Simulation summary

Formula, Symmetry, System, Theory, Remark, ²⁷Al isotropic hyperfine coupling constant [MHz], Axial part b of the aluminum-27 hyperfine interaction (A∥ = A_iso + 2b) [MHz]
AlN, -, "Co_Al defect, charge -2, spin 1, about C1 symmetry, nucleus: Al with 4 N at 1.81 to 1.94 Å, 3.01 Å from the atom with the most spin", PBEsol on HSE06 geometries, the isotropic part lacks core polarization, 2.43, 0.78
alpha-Al2O3, R-3c, "F on O's site next to Zn on Al's site, charge +1, spin 1/2, about C1 symmetry, nucleus: Al with 6 O at 1.83 to 1.99 Å, 1.91 Å from the atom with the most spin", PBEsol on HSE06 geometries, the isotropic part lacks core polarization, -14.5, 0.52